Simulation summary

crystal, system, theory, ⟨d(N–N)⟩ over 4 N neighbors of the defect N [Å], net μ_spin [Bohr magnetons]
β-silicon nitride, "point defect N(Si), defect charge +1, Cs point symmetry", r2SCAN, 1.534, 0